harmonic transition-state theory on RPBE//rev-vdW-DF2 gives the elementary step cyclo[CH₂CH₂CH₂CH₂CH₂CH₂]* → cyclo[CH₂CH₂CH₂CH₂CH₂CH]* + H* on the Ru(101̄1) surface (remark: the reactant is unbound in this method, so this means little) a 200 °C forward rate constant, log10(k/s⁻¹) of 5.4, a 300 °C forward rate constant, log10(k/s⁻¹) of 6.6 and a 400 °C forward rate constant, log10(k/s⁻¹) of 7.6.